Computed values

the reaction CH2NH* → CH2* + NH* on N/Ti-terminated TiN(100) by harmonic transition-state theory on RPBE//rev-vdW-DF2 (remark: the barrier may be too low, as DFT didn't follow the whole path) => log10 of the forward rate constant in s⁻¹ (200 °C) -3.7, log10 of the forward rate constant in s⁻¹ (300 °C) -0.7, log10 of the forward rate constant in s⁻¹ (400 °C) 1.4, log10 of the backward rate constant in s⁻¹ (300 °C, per site at unit coverages) 9.4, log10 of the reaction probability per collision from the gas (300 °C) -13.5
the reaction CH3C(CH3)(O)N* → CH3C(CH3)N* + O* on Cu(111) by harmonic transition-state theory on RPBE//rev-vdW-DF2 => log10 of the forward rate constant in s⁻¹ (200 °C) 11.0, log10 of the forward rate constant in s⁻¹ (300 °C) 11.4, log10 of the forward rate constant in s⁻¹ (400 °C) 11.7, log10 of the backward rate constant in s⁻¹ (300 °C, per site at unit coverages) 2.9
reaction Ni(tmeda)Cl2* → NiCl2* + tmeda* on Al/Ni-terminated NiAl(110), tmeda: tetramethylethylenediamine by harmonic transition-state theory on RPBE//rev-vdW-DF2 (remark: may be bound too weakly, as this method favours another spin; the path may rise further; only an estimate, as no saddle converged) => log10 of the forward rate constant in s⁻¹ (200 °C) 7.6, log10 of the forward rate constant in s⁻¹ (300 °C) 8.6, log10 of the forward rate constant in s⁻¹ (400 °C) 9.3, log10 of the backward rate constant in s⁻¹ (300 °C, per site at unit coverages) 4.2, log10 of the reaction probability per collision from the gas (300 °C) -7.8
H loss from adsorbed cyclopentadienyl to give cyclo[CCHCHCHCH]* and H* on Si-terminated NiSi2(111) by harmonic transition-state theory on rev-vdW-DF2 (remark: this method missed its lab check on barriers) => log10 of the forward rate constant in s⁻¹ (200 °C) -0.6, log10 of the forward rate constant in s⁻¹ (300 °C) 1.6, log10 of the forward rate constant in s⁻¹ (400 °C) 3.2, log10 of the backward rate constant in s⁻¹ (300 °C, per site at unit coverages) 2.6
the reaction CH3C(C)(CH3)NH2* → CH3C(C)CH3* + NH2* on Mo(110) by harmonic transition-state theory on r²SCAN+rVV10//rev-vdW-DF2 (remark: the same calculation in rev-vdW-DF2 missed its lab check on barriers) => log10 of the forward rate constant in s⁻¹ (200 °C) 7.3, log10 of the forward rate constant in s⁻¹ (300 °C) 8.4, log10 of the forward rate constant in s⁻¹ (400 °C) 9.2, log10 of the backward rate constant in s⁻¹ (300 °C, per site at unit coverages) 1.0
C2H6(ads) → C2H5(ads) + H(ads) on the Rh(211) surface by harmonic transition-state theory on r²SCAN+rVV10//rev-vdW-DF2 (remark: the same calculation in rev-vdW-DF2 missed its lab check on barriers; the slab's lower magnetic state isn't used) => log10 of the forward rate constant in s⁻¹ (200 °C) 8.5, log10 of the forward rate constant in s⁻¹ (300 °C) 9.1, log10 of the forward rate constant in s⁻¹ (400 °C) 9.6, log10 of the backward rate constant in s⁻¹ (300 °C, per site at unit coverages) 5.6, log10 of the reaction probability per collision from the gas (300 °C) -0.7
the reaction Al(CH3)2F* → Al(CH3)2* + F* on Al-terminated γ-TiAl(110) by harmonic transition-state theory on rev-vdW-DF2 (remark: this method missed its lab check on barriers) => log10 of the forward rate constant in s⁻¹ (200 °C) 7.3, log10 of the forward rate constant in s⁻¹ (300 °C) 8.3, log10 of the forward rate constant in s⁻¹ (400 °C) 9.0, log10 of the backward rate constant in s⁻¹ (300 °C, per site at unit coverages) 12.0, log10 of the reaction probability per collision from the gas (300 °C) 0.0
CHCHCHCHCCHC* + O* → CHCCHCHCCHC* + OH* on Ru(10-11) by harmonic transition-state theory on optB88-vdW//rev-vdW-DF2 (remark: the same calculation in rev-vdW-DF2 missed its lab check on barriers) => log10 of the forward rate constant in s⁻¹ (200 °C, per site at unit coverages) -0.6, log10 of the forward rate constant in s⁻¹ (300 °C, per site at unit coverages) 1.8, log10 of the forward rate constant in s⁻¹ (400 °C, per site at unit coverages) 3.5, log10 of the backward rate constant in s⁻¹ (300 °C, per site at unit coverages) 3.4